- SnZnSb2 in I-42d: r2SCAN+rVV10 enthalpy of formation -0.08 eV atom⁻¹
- (021)-oriented WTa3Li2O12 surface in Cmm2: r2SCAN surface formation energy 0.76 J/m^2
- (01-11)-oriented Be2CaP2 surface in P-3m1: r2SCAN ionization energy 3.89 eV
- PdN2O6 in P2_1/c: r2SCAN+rVV10 computed band gap 1.84 eV
- GaOCl in Pca2_1: GLLB-SC band gap calculated with the GLLB-SC functional 5.23 eV
- NbOCl2F in Cmc2_1: r2SCAN+rVV10 net magnetization 0.00 Bohr magnetons per atom
- hexagonal 4H-SiC with Al at a doping level of 10^19.85 cm⁻³ (growth conditions: 1800 °C, anion share 1): VASP (PBEsol with hybrid band edges) (remark: in holes, at the solubility limit) common logarithm of the doping limit per cubic centimetre 17.36
- VNa3O4 in P-43n: r2SCAN net magnetization 0.00 Bohr magnetons per atom
- (001)-oriented Ta2CsCP2 surface in P4/mmm, terminated at a different atomic plane: PBE surface formation energy 0.37 J/m^2
- MgO/NiO/MgO/Pt(100) under 1% compressive strain: our DFT code (PBE) WF 3.45 eV, energy of ordering (ΔE_order) 126 meV, stress–thickness product σ_f·t_f -19.3 N/m, work of separation W_sep 1.69 J/m^2
- RhNbSb in Pnma: r2SCAN+rVV10 enthalpy of formation -0.40 eV atom⁻¹
- GaIr2CsSi in I4mm: PBE mass per unit volume 8.04 g/cm^3, decomposition energy (negative if stable) 205 meV/atom, cohesive energy of the solid 4.76 eV atom⁻¹, N(E_F) 0.40 per eV per atom